Q: What does PBEsol ΔSCF on r2SCAN+rVV10 geometries give for a C atom (in C7H12HfNO; bonded to 3 H and N; one of 2 alike) of the adsorbed product of the step O-Hf(C5H5)(NMe2)2* + H2O → O-Hf(C5H5)(NMe2)(OH)* + HNMe2 (earlier: HfCp(NMe2)3 binds at O-H and loses NMe2 as HNMe2) on hydroxylated monoclinic HfO2(-111), with 2.3 terminal OH and 2.3 bridging OH per nm² (coverage 0.76 per nm²) (remark: not checked against measurements; the product may have lower forms)?
A: The binding-energy shift of the C 1s photoelectron line from that of C with 3 H and one N as bonded neighbours in the gaseous HfCp(NMe2)3 precursor is -0.64 eV.

Task: estimate the rev-vdW-DF2 result for the loss of one H atom from adsorbed CH3CHC(O)CHCHCHCH to the Ni(111) surface, leaving CH2CHC(O)CHCHCHCH* and H* (remark: not checked against measurements; close to its periodic image, so may depend on the cell's size).
Answer: Δ_rE for separately adsorbed species -0.26 eV

Q: What does HSE06 ΔSCF on r2SCAN+rVV10 geometries give for a C atom (bonded to 3 H and Si; C-Si 1.85 Å) of intact adsorbed SiMe3(NMe2) on dried a-SiO2 slab with a free OH coverage of 1.4 nm⁻² and strained Si exposed at the surface (coverage 0.69 per nm²) (remark: its lab check passed, but had no case like this; one small patch, and a learned potential made the glass; the surface is metastable, as it has a lower form)?
A: The C 1s core ionization energy (relative to the vacuum level of the surface with no adsorbate, calibrated using one experimental peak) is 289.87 eV.

Q: What does r2SCAN give for Si3Ge (P-4m2) containing 1.5×10²¹ Te atoms/cm³ in place of 12.5% of the Ge atoms (ordered alloy, periodic array of neutral dopants, at the undoped r2SCAN lattice, no spin-orbit coupling) (remark: not checked against measurements)?
A: The energy of the conduction valley at 0.33 of the way from Γ to Z relative to the band edge (undoped host) is 0.189 eV and the change on doping in the energy of the conduction valley at 0.33 of the way from Γ to Z relative to the band edge is 0.216 eV.

Task: estimate the RPBE//rev-vdW-DF2 result for the reaction SiH2OH* → SiHOH* + H* on Mo(111).
Answer: activation energy from the adsorbed reactant 0.25 eV

Task: estimate the HSE06 on r2SCAN geometries result for a Ga atom (bonded to 4 O; 3.82 Å from the defect) at interstitial H (charge +1; as a hydroxyl; nearest metals Ga at 2.4 Å, In at 2.7 Å, In at 2.8 Å, Ga at 2.9 Å and Zn at 3.0 Å) in amorphous oxide with a metal composition of In:Ga:Zn = 2:1:1 (remark: such values missed their lab check; a learned potential made the glass).
Answer: ⁷¹Ga quadrupolar coupling constant C_Q 8.4 MHz

Q: What does RPA@PBEsol//r2SCAN+rVV10 give for RuCp2 adsorbed on Ru(0001), with a quarter layer of O in hcp hollows (2×2) (coverage 0.99 per nm², intact) (remark: not checked against measurements)?
A: The adsorption energy (negative if bound) is -0.76 eV.

Q: What does r2SCAN molecular dynamics give for a recoiling N atom in AlN (P63mc) (wurtzite structure, bonded to 4 Al, 192-atom cell at 0 K, kicked along [0.11 0.08 -0.19 -1], 10° from pointing at a bonded neighbour, on a line that passes 0.3 Å from the Al atom 1.9 Å ahead)?
A: The peak kinetic energy of the most energetic secondary recoil for a primary recoil of 11.9 eV is 6.0 eV, the peak kinetic energy of the most energetic secondary recoil for a primary recoil of 14.3 eV is 7.4 eV, the peak kinetic energy of the most energetic secondary recoil for a primary recoil of 17.2 eV is 9.3 eV, the peak kinetic energy of the most energetic secondary recoil for a primary recoil of 20.6 eV is 11.4 eV, the peak kinetic energy of the most energetic secondary recoil for a primary recoil of 24.8 eV is 14.2 eV and the peak kinetic energy of the most energetic secondary recoil for a primary recoil of 29.7 eV is 17.3 eV.

Q: What does r2SCAN with HSE06 band edges give for interstitial Cl in B-Nb2O5 (with the pure elements as reservoirs) (remark: a lower state may be missing; not checked against measurements)?
A: The formation energy ΔE_f with the Fermi level at the center of the bandgap is 2.66 eV and the defect charge state q (E_F at midgap) is 1 e.

Q: What does r2SCAN ΔSCF on HSE06 geometries give for an O atom (bonded to 3 Al at 1.77 to 1.78 Å; 3.8 Å into the amorphous Al2O3 from the interface) in a stack of (100)-oriented orthorhombic HfO2 on amorphous Al2O3 (remark: atoms' shifts narrowly missed their lab check; one small model of the interface; the band offset between the layers probably has the wrong sign)?
A: The O 1s CLS (ref. mean BE inside o-HfO2) is 1.36 eV.

Q: What does ωB97M-V//ωB97X-D3(BJ) give for the reactant complex of the gas-phase abstraction Ru(dmpd)2 + CH3 → Ru(CH3C(CH2)CHC(CH2)CH2)(dmpd) + CH4 (doublet; dmpd: 2,4-dimethylpentadienyl) (remark: not checked against measurements)?
A: The ΔH_298 with respect to the isolated reactants is -2.7 kJ mol⁻¹.

Q: What does scalar-relativistic r2SCAN give for an isolated Ti⁰–Cd⁰ atom pair (lowest electronic state found)?
A: The energy of the next electron configuration found above the lowest at 1.3 Å separation is 0.39 eV, the energy of the next electron configuration found above the lowest at 1.4 Å separation is 0.23 eV, the energy of the next electron configuration found above the lowest at 1.5 Å separation is 0.26 eV, the energy of the next electron configuration found above the lowest at 1.6 Å separation is 0.63 eV, the energy of the next electron configuration found above the lowest at 1.8 Å separation is 0.77 eV and the energy of the next electron configuration found above the lowest at 2 Å separation is 0.54 eV.

Task: estimate the ωB97M-V//ωB97X-D3(BJ) result for gaseous Si(NEt2)(OMe)2 (name: (diethylamido)dimethoxosilicon).
Answer: energy change of the cation on relaxation from the neutral geometry -1.62 eV and negative-ion energy change on relaxing from the neutral's geometry -0.89 eV

Task: estimate the r2SCAN result for a vacancy of As in zinc-blende AlAs (F-43m) (in its lowest form at each charge) (remark: not checked against measurements).
Answer: relaxation volume of the defect with charge +3, electron chemical potential at the VBM 19.0 Å3, relaxation volume for q = +3, E_F at the CBM 9.6 Å3, ∂E^f/∂ε_biax, (001) plane, tensile ε > 0, q = +3, E_F = VBM -94 meV/% and slope of defect formation energy vs. tensile strain, uniaxial stress along [110], charge +3, Fermi level at the valence band edge -47 meV/%

Task: estimate the r2SCAN + a Boltzmann size-effect model result for the platinum silver silicide Pt5AgSi (P4/mmm, no. 123) ((100) top surface, current in that plane and perpendicular to [010], single crystal with fully diffuse surfaces) (remark: not checked against measurements; its bulk resistivity comes from a calculation that missed its lab check).
Answer: thin-film resistivity at 295 K and 5 nm thickness 22.4 μΩ-cm, thin-film resistivity at 295 K and 10 nm thickness 18.9 μΩ-cm and thin-film resistivity at 295 K and 20 nm thickness 17.0 μΩ-cm

Q: What does PBEsol give for the tetragonal (P42/nmc) phase of Hf0.5Zr0.5O2 with cation-site V on 12.5% of cation sites and anion-site N on 6.25% of anion sites (stress-free, one quasi-random Hf14Zr14V4O60N4 cell) (remark: the same calculation in r2SCAN+rVV10 missed its lab check; the tetragonal cell is distorted, and is tetragonal only on average)?
A: The average clamped static dielectric constant is 38.8, the lowest principal low-frequency permittivity at constant strain, electronic plus ionic is 22.0, the intermediate principal component of the static permittivity tensor (clamped) is 43.1 and the greatest principal value of the static relative permittivity tensor at zero strain change is 51.2.

Task: estimate the scalar-relativistic ωB97M-V result for an isolated Cl⁰–Ni⁰ atom pair (lowest electronic state found, relative to the separate atoms) (remark: not checked against measurements).
Answer: interaction energy ΔE_int at 1.8 Å -3.078 eV

Task: estimate the r2SCAN + Landauer transport result for the bcc Mo(110) / C2/m Al8Mo3(010) junction (listed from the bottom up, matched at 26:2 surface cells, strained by up to 1.5%, each crystal's close-packed rows turned from the last one's by 16°) (remark: this method missed its lab check on sharp joins of pure metals; an idealized interface; sensitive to the cell, as the crystal has few channels; it has moments that may be an artifact).
Answer: area-normalized resistance 58.1 fΩ m², mean electron reflection probability for incidence from the lower Mo 99.0 %, average electron reflection probability on incidence from the upper Al8Mo3 42.1 % and conductance per area from the Landauer formula 0.01214 ×10¹⁵ S/m²

Task: estimate the r2SCAN result for wurtzite AlN with B on 16.7% of the cation sites (stress-free, one quasi-random Al40B8N48 cell, uniform polarization reversal through the layered hexagonal structure).
Answer: switched charge density along c divided by two (P_s) 143.0 μC/cm2

Q: What does HSE06 give for wurtzite ZnO with Ca on 4.17% of the cation sites (stress-free, one quasi-random Zn46Ca2O48 cell, single domain) (remark: not checked against measurements)?
A: The e33 is 1.22 C/m², the e31 is -0.57 C/m², the e15 is -0.43 C/m² and the piezoelectric stress constant e31,f of a clamped thin film is -1.19 C/m².

Task: estimate the r2SCAN+rVV10 result for the reaction Hf(OtBu)4 → C16H35HfO4* + H* (by C-H scission; Hf(OtBu)4 = tetrakis(tert-butoxo)hafnium) at a full inhibitor layer of 3-hexyne (bound by hexyne → C6H9* + ½ H2; 2.7 per nm²), less one molecule per cell, on Cu(111) (clean surface) (1.48 nm² cell) (remark: not checked against measurements; the inhibitors move aside, over an unknown barrier).
Answer: transition-state energy relative to the separated reactants 0.76 eV, surface reaction barrier starting from the adsorbed state 1.80 eV, transition-state energy difference between the inhibited and uninhibited surfaces (inhibited − uninhibited, each at its best site) 1.10 eV and energy of the adsorbed products relative to the separated reactants -0.26 eV

Task: estimate the r2SCAN result for a Zn atom (bonded to 4 O; 3.84 Å from the defect) at an O vacancy (charge +2; the missing O was bonded to 2 In and 2 Zn; nearest metals Zn at 2.0 Å, In at 2.4 Å, In at 2.4 Å, Zn at 3.0 Å and Ga at 3.4 Å) in amorphous In-Ga-Zn oxide (In:Ga:Zn = 1:1:2) (remark: not checked against measurements; a learned potential made the glass; includes a lasting rearrangement of the glass; without the cell's charged background, about 0.2 eV higher per unit of positive charge; with the core hole its sign may differ).
Answer: Zn 1s binding energy shift in the initial-state approximation, relative to the Zn mean in the pristine film 0.52 eV and initial-state Zn 1s core-level binding energy shift relative to the same atom in the defect-free structure 0.16 eV

Q: What does HISS give for an O vacancy with added N near the interface of amorphous HfO2 on amorphous InGa3Zn2O8 (0.2 Å into the amorphous HfO2 from interface 1) (remark: one site in one model; the passivant doesn't stay bonded at the defect; includes a wider rearrangement of the stack; the same calculation in HSE06 missed its lab check)?
A: The ε(+4/+3) − E_VBM, a-InGa3Zn2O8 is 2.40 eV.

Q: What does HSE06 on r2SCAN+rVV10 geometries give for Ca-Zr co-doped wurtzite AlN with 8.33% Ca and 8.33% Zr on the cation sites ((0001) film at -2% biaxial strain, one quasi-random Al40Ca4Zr4N48 cell) (remark: this method missed its lab check)?
A: The calculated band gap (counting any defect levels) is 3.44 eV.